{"formula": "amorphous InGaZnO4 (a-InGaZnO4)", "case": "In atom (bonded to 5 O; 3.15 Å from the defect) at an O vacancy holding one H (charge +1; as H on metal; the missing O was bonded to 1 In, 1 Ga and 2 Zn; nearest metals Ga at 1.9 Å, Zn at 2.3 Å, Zn at 2.4 Å, In at 2.5 Å and Zn at 3.2 Å)", "xc": "HSE06 on r2SCAN geometries", "remark": "such values missed their lab check, which had only other elements; a learned potential made the glass", "¹¹⁵In quadrupole coupling C_Q (eQV_zz/h) [MHz]": 331}